Q: What does r²SCAN+rVV10 give for a (10-11)-oriented trigonal Bi2Ca2Sr surface [No. 164] (top layer Ca, then Bi)?
A: The perpendicular relaxation of the outermost calcium atoms away from the slab's central plane is -0.12 angstrom.